Calculated properties

formula & space group & method & calculated smallest valence-to-conduction band separation at the same k-point [eV] & calculated band gap with SOC [eV] \\
\hline
Tl3Bi2PuS6 & C2/m & r2SCAN+rVV10 & 0.70 & 0.22 \\